Ti3Rh4Ga [Pmma, no. 51]; r²SCAN; plasma frequency 3.20 eV; rms Fermi velocity 2.77 ×10⁵ m/s; resistivity times mean free path 14.0 ×10⁻¹⁶ Ω m²; lowest plasma frequency 1.99 eV; highest plasma frequency 3.80 eV; resistivity times mean free path along best axis 10.2 ×10⁻¹⁶ Ω m²
Ca3Au2Pb3 [P-62m, no. 189]; r²SCAN; energy of formation -0.7 eV per atom
Pt3SnSb5 [P2/m, no. 10]; r²SCAN; calculated band gap 0.0 eV
CaMgPt2P2 [Pmc21, no. 26]; r²SCAN; states at Fermi level with spin-orbit coupling 0.17 per eV per atom; cohesive energy with spin-orbit coupling 4.54 eV/atom
KLi2CuI4 [I-42m, no. 121]; r2SCAN+rVV10; mean Bader charge (K) 0.83 e; mean Bader charge (Li) 0.90 e; mean Bader charge (Cu) 0.38 e; mean Bader charge (I) -0.75 e
TlFeOsO6 [P312, no. 149]; r2SCAN+U; electrons per atom (filled shells, Tl 6s) 0.9; band centre from the Fermi level (filled shells, Tl 6s) -6.08 eV; electrons per atom (filled shells, Tl 6p) 0.6; band centre from the Fermi level (filled shells, Tl 6p) -4.93 eV; electrons per atom (filled shells, Fe 3d) 5.6; band centre from the Fermi level (filled shells, Fe 3d) -6.55 eV
CaSeBr [C2/m, no. 12]; r2SCAN+rVV10 shifted to the HSE06 gap; refractive index at long wavelengths 2.13; electronic permittivity 4.53; refractive index at 589 nm 2.24; birefringence at long wavelengths 0.277; birefringence at 589 nm 0.413; onset of direct absorption at 1 per μm 3.35 eV
MgCu2P2 [P-3m1, no. 164]; r²SCAN; wavelength (dip in reflectance) 450 nm; reflectance (dip in reflectance) 16 %
CsRb2K3Cl6 [C2/m, no. 12]; r2SCAN+rVV10; mean Bader basin volume (Cs) 38.0 Å³; mean Bader basin volume (Rb) 29.0 Å³; mean Bader basin volume (K) 21.8 Å³; mean Bader basin volume (Cl) 39.6 Å³
ZnGa2AlAs4 [I-42m, no. 121]; r²SCAN; electrons per atom (filled shells, As 4s) 1.5; band centre from the Fermi level (filled shells, As 4s) -10.44 eV; electrons per atom (filled shells, As 4p) 3.8; band centre from the Fermi level (filled shells, As 4p) -2.33 eV
Sr2AgAu [Amm2, no. 38]; r²SCAN; states at the Fermi level per eV per atom of its element (Sr 4d) 0.72; states at the Fermi level per eV per atom of its element (Ag 4d) 0.030; states at the Fermi level per eV per atom of its element (Au 5d) 0.043
NaLi5F6 [C2/m]; r²SCAN; volume 9 Å³ per atom